First-principles data

HSE06 gives Mg5SSe4 (I4/mmm) a volume of 19.8 Å³/atom. r2SCAN predicts that ordered CdSe0.25Te0.75 (I-42m) has a lattice constant a of 6.453 Å, a lattice constant c of 12.89 Å, a density of 5.639 g/cm³ and a mean distance to the nearest neighbour of 2.737 Å. LDA gives In2AlGaS4 (P1) a hole mass (harmonic mean over directions) of 0.433 m_e. WC gives TaNb5 (C2/m) a theoretical band gap of 0.00 eV. SevenNet-l3i5+D3(BJ) (machine-learned potential) gives Bi4As2Se3 (P-3m1) (-1% uniaxial strain along [1-100]) (remark: without LO-TO splitting) a highest zone-center phonon of 185 cm-1. PET-OMat-S (machine-learned potential) predicts that InB3AsPSb2 (P1) has a bulk modulus of 89 GPa. PBEsol predicts that Sc3Os3Ge2Si (P-62m) has an elastic constant C33 of 239.4 GPa, an elastic constant C44 of 139.2 GPa, a Poisson's ratio (Hill average) of 0.245, a longitudinal speed of sound in a polycrystal of 5.667 km/s, a transverse speed of sound in a polycrystal of 3.292 km/s and an elastic Debye temperature of 437.2 K. PBEsol gives W2VSi6 (Fmmm) a formation energy of -0.48 eV/atom. r2SCAN gives NbZrCN (R3m) a volume of 11.7 Å³/atom. SevenNet-l3i5 (machine-learned potential) gives LiAg4Br5 (I4/m) a lowest optical phonon at the zone centre (negative if imaginary) of 29.95 cm⁻¹. SevenNet-0 (machine-learned potential) predicts that Mn2Fe2HfZrSi4 (C222) (+1.8% [010]/[001] shear strain) (remark: doubtful: it relaxed to a cell whose proportions differ from the given one's by over 8%; without LO-TO splitting) has a highest zone-center phonon of 501 cm-1. PET-OMAD-S (machine-learned potential) gives CaSc2O4 (Cmcm) (remark: without LO-TO splitting) a highest zone-center phonon of 666 cm-1. HSE06 predicts that HfScSi (Ima2) has a formation energy of -0.65 eV/atom. HISS predicts that ordered Ta0.5Nb0.5Au4 (Cmmm) has a volume of 17.4 Å³/atom. HSE06 gives KAgSe (P63/mmc) a theoretical smallest direct gap of 1.048 eV. PBEsol predicts that InAl3As3N (Pm) has a density of states within about 0.2 eV of the Fermi level of 0.104 states/eV per atom.